Calculated properties

compound	system	method	remark	result
Mo monomer on Cu(100) with a quarter of the first-layer atoms replaced by Si	-	transition-state theory on r²SCAN+rVV10	not checked against measurements; the adatom is metastable, as it's lower once it enters or rearranges the surface; functionals disagree on its spin; the added element's arrangement is assumed	hopping rate per path in the easiest direction at 25 °C 0.58 s⁻¹; hopping rate per path in the easiest direction at 100 °C 220 s⁻¹; hopping rate per path in the easiest direction at 250 °C 190000 s⁻¹; hopping rate per path in the easiest direction at 400 °C 8.1e+06 s⁻¹
asymmetric 40.5° grain boundary (5 -14 3)/(-5 -13 6) (Σ23) in bcc W	-	DFT-PBEsol	not checked against measurements	EGB 2.62 J/m²
the intermediate in the aqueous cleavage of the Si-O bond of Si(OSi(OH)3)2F-OSi(OH)3 (a cluster model of SiO2) by H3PO4	3 further explicit waters, etchant at 1 mol/L, associative path; at this point: adduct	ωB97M-V/SMD//B3LYP-D4	-	Si-O Wiberg bond order (bond to the leaving group) 0.69; IAO partial charge of the central Si 1.95 e; partial charge on the leaving oxygen from intrinsic atomic orbital analysis -1.02 e
ion-pair dissociation of gaseous Ca(O₂CH) into Ca⁺ and O₂CH⁻ by electron impact	-	ωB97M-V//ωB97X-D3(BJ)	not checked against measurements	thermodynamic threshold energy at 0 K 7.26 eV
otherwise H-covered Si(001)-2×1, with one Sb atom just under the site	reaction Cl* + H* → HCl(g) (recombinative desorption) at neighbouring atoms of two dimers in one row (Si-Cl and Si-H), 2.36 nm² cell	rev-vdW-DF2//r²SCAN+rVV10	not checked against measurements	reaction energy to the adsorbed products, before desorption 1.83 eV
gas-phase reaction [LuI3]2 → 2 LuI3	-	r²SCAN-D4//PBE0-D3(BJ)	not checked against measurements	dissociation enthalpy at 298 K 201.1 kJ/mol
bare Co(0001) surface	surface Co atom (bonded to 9 Co, and to As of the adsorbate; level with the adsorbate-free surface's top heavy atom; one of 2 alike) beside reacted AsH3 (split into As (on Co) and 3 × H (on Co)), at a coverage of 1.19/nm²	r²SCAN ΔSCF on r²SCAN+rVV10 geometries	its lab check passed, but had no case like this; its calibration, in a metal, may not carry over; other products may be lower; about the mean of a spin-split line	Co 2p3/2 core-level binding energy (CLBE, Fermi-level reference, aligned to one measured peak) 778.37 eV
amorphous Ga-Zn oxide (Ga:Zn = 1:1)	O atom (neighbours Ga at 1.88 Å (which has 4 O), Ga at 1.91 Å (4 O), Ga at 1.92 Å (4 O); 2.91 Å from the defect) at an O vacancy (charge +1; the missing O was bonded to 1 Ga and 2 Zn; nearest metals Ga at 1.6 Å, Zn at 1.6 Å, Zn at 2.5 Å, Ga at 3.3 Å and Ga at 3.3 Å)	LAK on r²SCAN geometries	a learned potential made the glass; this form is never the stable one in HSE06	l = 0 component of the spin population in the atom's PAW augmentation sphere 0.010 electrons; p-orbital spin population in the atom's PAW sphere 0.064 electrons
amorphous indium gallium zinc oxide with an atomic ratio of In:Ga:Zn = 1:3:6	Zn atom (bonded to 4 O; 3.45 Å from the defect) at an O vacancy (charge +2; the missing O was bonded to 1 In, 1 Ga and 1 Zn; nearest metals Ga at 2.3 Å, Zn at 2.4 Å, In at 2.5 Å, Ga at 2.7 Å and Zn at 3.2 Å)	LAK on r²SCAN geometries	such values missed their lab check; a learned potential made the glass	electric quadrupole interaction constant C_Q(⁶⁷Zn) 21.5 MHz
HBr(ads) → Br(ads) + H(ads) on Mo(110) with 6.2 Br atoms per nm² preadsorbed	1.12 nm² of surface per periodic cell	rev-vdW-DF2	not checked against measurements	surface reaction energy ΔE, each adsorbate in its own cell -2.21 eV
tBuOH adsorbed on fluorinated α-Al2O3(0001), with 15.3 bridging F per nm²	not dissociated, surface concentration 0.73E14 cm-2	r²SCAN+rVV10	-	adsorption-induced deformation energy of the surface 0.03 eV; adsorbate deformation energy 0.00 eV; interaction energy between the deformed adsorbate and the deformed surface -0.38 eV; non-local dispersion part of the adsorption energy -0.24 eV
I⁻ formation from gas-phase GaClI₂⁻ by neutral loss of GaClI	-	ωB97M-V//ωB97X-D3(BJ)	not checked against measurements	dissociation energy (T = 0 K) 1.91 eV